According to r²SCAN, O hopping between interstitial positions in trigonal Nb2N (P-31m, trigonal) (highest saddle point for diffusion in the (001) plane, O coordinated by 4 Nb) has a closest O-Nb contact of 2.00 Å, a d(O–nearest ideal Nb site) of 1.55 Å and an O jump distance of 1.74 Å.